DFT results

AlB2-type ScZn₂ by r2SCAN → formation energy from the elements -0.4 eV/atom
Bi3SbNb4O16 (P1) by r2SCAN → maximum zone-centre vibrational frequency of the computational cell 892.7 cm-1, mixing energy relative to BiNbO₄ and SbNbO₄ in the P1̄ structure -1.726 meV/atom